## (2×1)-reconstructed Si(100) surface with each dimer capped by one NH2 and one H and all NH2 on the same side of the row, band of the antisymmetric N-H stretch of NH2 bonded to Si (2 modes per cell) at the reacting site after the step N-H* + HfCl4 → N-HfCl3* + HCl, in-plane cell area of 1.2 nm²
rev-vdW-DF2 results
remark: the product may have lower forms
mean length of the stretching bonds: 1.022 Å

## amorphous SiO2 with 4.1 OH per nm², band of the symmetric C-H stretch of CH3 bonded to Si (2 modes per cell) at the reacting site after the step O-H* + SiMe3(NMe2) → O-SiMe2(NMe2)* + CH4, 1.5 nm² cell
r²SCAN+rVV10 results
remark: one small patch, and a learned potential made the glass; the product may have lower forms
mean length of the stretching bonds: 1.094 Å